Formula	Symmetry	Case	Theory	Remark	Result	lab value
silicon-I	-	neutral silicon vacancy (VSi), 32-atom simulation cell	DFT-PBE	doubtful: the moment doesn't fit the electron count, so bands are partly filled on this k-mesh	net spin moment of the cell 0.650 μB; largest spin moment on one atom 0.038 μB	-
Zr2IrAuSn2	R3m	Fe substituting for Ir, 1 in 4	DFT-PBEsol	-	substitution energy 1.70 eV	-
MgCdF4	Cmmm	O substituting for F (4-fold site), under +1.5% of biaxial strain in the (010) plane ({110} on the underlying tetragonal axes), 25% O	DFT-PBEsol	-	lattice constant a 6.963 Å; lattice constant b 7.060 Å; lattice constant c 3.290 Å; mean distance from the doped site to its 4 nearest neighbours 2.241 Å; change in volume per atom 0.379 %	-
orthorhombic Ta2WTiSi4	No. 25	neutral tantalum antisite on the titanium site (TaTi), 32-atom simulation cell	DFT (r2SCAN)	-	density of states within about 0.4 eV of the Fermi level 0.419 states/eV per atom	-
monoclinic Ge3Si3N8	No. 9	neutral silicon vacancy (VSi) (site 1 of 3), 28-atom simulation cell	DFT-PBE	-	net spin moment of the cell 4 μB; largest spin moment on one atom 0.613 μB	-
tetragonal silica (SiO2)	No. 82	(110)-oriented surface, t_film = 18.8 Å	DFT-PBE	-	ionization potential 8.09 eV	SiO2 (amorphous): ionisation energy 9.4 eV
rhombohedral TiRh	No. 166	(11-20)-oriented surface, t_film = 7.3 Å	DFT-PBEsol	-	density of states within about 0.2 eV of the Fermi level 1.163 states/eV per atom	-
WMo3	C2/m	(100) surface, 13.3 Å film	DFT-PBEsol	-	surface energy 3.21 J/m²	-
B2 MgRh	-	(110)-oriented surface, t_film = 8.8 Å	DFT-PBE	-	density of states within about 0.2 eV of the Fermi level 0.921 states/eV per atom	-
orthorhombic tungsten ditelluride (WTe2)	No. 31	2D sheet, 1 ML	SevenNet-0 (machine-learned potential)	doubtful: it includes the strain energy of another functional's geometry	formation energy -0.20 eV per atom	-
TiPd2Ag	Pmmn	-	EAM (force field)	without LO-TO splitting	highest zone-center phonon frequency 232 cm⁻¹	-
monoclinic HfTi2WSi8	No. 6	neutral silicon vacancy (VSi) (site 3 of 8), 24-atom supercell, referenced to the pure elements	DFT (LDA)	-	formation energy 0.51 eV	-